When tetragonal ordered In0.5Al0.5Sb (No. 115) (-1% biaxial strain in the (001) plane) is calculated with TPSSh, the calculated bandgap is 1.20 eV. When tetragonal InKSe2 (No. 119) is calculated with DFT (PBEsol) (remark: doubtful), the static εr is 11.6. We ran PET-OMAD-S (machine-learned potential) on orthorhombic AuAg (No. 51) and found that its VRH shear modulus G is 35.08 GPa, its Hill-averaged Young's modulus is 96.86 GPa, its Poisson's ratio νH in the Hill approximation is 0.381, its polycrystalline longitudinal elastic wave velocity vl is 3.475 km s⁻¹, its polycrystalline transverse sound velocity is 1.526 km s⁻¹ and its θD from elastic constants is 200.3 K. We ran PET-OMAD-S (machine-learned potential) on trigonal BeMg2P2 (No. 156) and found that its average volume per atom is 17.4 Å3/atom.